Computed values

strontiofluorite (SrF2), (110)-plane biaxial strain: +1%
functional: DFT-PBE
remark: without LO-TO splitting
highest phonon wavenumber at q = 0 (without LO–TO splitting): 269 cm⁻¹
observed: unstrained SrF2 (fluorite, Fm-3m): highest zone-centre phonon = 383 cm⁻¹ (300 K)

ZrTi3VN5 (I4mm)
functional: DFT-PBE
N(E) within ~0.2 eV of E_F: 0.519 states/eV per atom
spin polarization near the Fermi level: 12.39 %
maximum local spin moment: 0.562 μB